Calculated properties

zirconium triselenide (ZrSe3) (P2_1/m), carriers: electrons / HSE06 / least vertical distance from the electrons' band to the next, near its edge, in HSE06, up to 5 eV 0.19 eV